Calculated properties

compound & symmetry & functional & Drude plasma frequency [eV] & rms Fermi velocity ⟨v_F²⟩^(1/2) [×10⁵ m/s] & ρ·λ [×10⁻¹⁶ Ω m²] & minimum plasma energy ħω_p [eV] & maximum plasma energy ħω_p [eV] & ρλ product along the best axis [×10⁻¹⁶ Ω m²] \\
\hline
MgSn3 & I4/mmm & r2SCAN & 8.72 & 13.1 & 8.76 & 8.34 & 9.43 & 7.24 \\